First-principles data

Q: What does HSE12s give for the (010) surface of CaZnAs (C2/m) (10.5 Å film) (remark: doubtful: it includes the strain energy of another functional's geometry)?
A: The surface energy per unit area is 0.66 J m⁻².

Task: estimate the MS1 result for SrRuIrGa2 (100) (I-4m2) (12.7 Å film) (remark: doubtful: it includes the strain energy of another functional's geometry).
Answer: surface energy per unit area 1.47 J m⁻²

Task: estimate the r2SCAN result for the (10-10) surface of Nb2CoAl3 (P63/mmc) (8.9 Å film).
Answer: surface energy per unit area 2.10 J m⁻²

Task: estimate the PET-OMat-S (machine-learned potential) result for VAu3 (110) (P4/nmm) (4.4 Å film).
Answer: surface energy per unit area 1.02 J m⁻²

Task: estimate the r²SCAN+D3(BJ)-ATM result for ScAsS (100) (P4/nmm) (10.9 Å film).
Answer: surface energy per unit area 0.89 J m⁻²

Task: estimate the PBEsol result for Y3RhPd2In2Sn (010) (Amm2) (19.7 Å film).
Answer: surface energy per unit area 1.48 J m⁻²

Q: What does r²SCAN+SOC give for RuIr4Co3 (110) (P4/mmm) (3.7 Å film)?
A: The surface energy per unit area is 2.70 J m⁻².

Task: estimate the PBEsol result for the (110) surface of Pt4PdNi5 (P4/mmm) (7.6 Å film).
Answer: surface energy per unit area 2.36 J m⁻²

Task: estimate the HSE06 result for the (110) surface of RhPd8 (I4/mmm) (11.6 Å film) (remark: doubtful: it includes the strain energy of another functional's geometry).
Answer: surface energy per unit area 1.44 J m⁻²

Q: What does r2SCAN give for YZnAsO (11-20) (R-3m) (3.9 Å film)?
A: The surface energy per unit area is 0.84 J m⁻².

Task: estimate the r2SCAN result for the (110) surface of ScAg4 (I4/m) (13.8 Å film).
Answer: surface energy per unit area 1.34 J m⁻²

Q: What does TM give for the (010) surface of GaAl3P2Sb2 (Cm) (6.2 Å film) (remark: doubtful: it includes the strain energy of another functional's geometry)?
A: The surface energy per unit area is 0.76 J m⁻².